Simulation summary

Compound & Case & Theory & Remark & Fermi contact term for ¹¹⁵In [MHz] & Principal hyperfine parameter Aii of ¹¹⁵In (smallest in magnitude) [MHz] & Intermediate-magnitude principal value of the ¹¹⁵In hyperfine tensor [MHz] & ¹¹⁵In A-tensor principal value (largest by absolute value) [MHz] \\
\hline
am-InGaZnO4 & In atom (neighbours O at 2.05, 2.06, 2.16 and 2.25 Å; nearest metal In at 3.15 Å; 2.19 Å from the defect) at an O vacancy (charge +1; the missing O was bonded to 2 In and 1 Zn; nearest metals In at 1.9 Å, In at 2.2 Å, Zn at 2.5 Å, Ga at 3.4 Å and Ga at 3.6 Å) & r²SCAN & not checked against measurements; a learned potential made the glass; this method's Ga and In couplings were 30 to 70% too small in two measured radicals; the isotropic part lacks core polarization; this form is never the stable one in HSE06 & 963 & 922 & 923 & 1044 \\